Compound	Symmetry	Case	Theory	Density of states within about 0.2 eV of the Fermi level [states/eV per atom]
monoclinic Al8YK	C2/m, No. 12	(010) surface, t_film = 8.6 Å	DFT (LDA)	0.419